DFT results

harmonic transition-state theory on rev-vdW-DF2 gives ZnF* + * → Zn* + F* on Ru(0001), with * a surface site (remark: this method missed its lab check on barriers) a log10 of the forward rate constant in s⁻¹ (200 °C) of 8.5, a log10 of the forward rate constant in s⁻¹ (300 °C) of 9.1, a log10 of the forward rate constant in s⁻¹ (400 °C) of 9.6 and a log10 of the backward rate constant in s⁻¹ (300 °C, per site at unit coverages) of 10.8. harmonic transition-state theory on optB88-vdW//rev-vdW-DF2 predicts that the CH2C(O)CHC(C)O + O → CH2C(O)CC(C)O + OH reaction with all species adsorbed on Mo(321) (remark: the same calculation in rev-vdW-DF2 missed its lab check on barriers) has a log10 of the forward rate constant in s⁻¹ (200 °C, per site at unit coverages) of -3.7, a log10 of the forward rate constant in s⁻¹ (300 °C, per site at unit coverages) of -0.7, a log10 of the forward rate constant in s⁻¹ (400 °C, per site at unit coverages) of 1.4 and a log10 of the backward rate constant in s⁻¹ (300 °C, per site at unit coverages) of 6.6.